Within r²SCAN, TbMnO3 (space group Pnma) (remark: 4f moments left out) is found to have a net spin moment of 0.00 Bohr magnetons per atom.

NiIr2O5 (space group Cc) was studied in r²SCAN+U, where its net spin moment equals 0.00 Bohr magnetons per atom.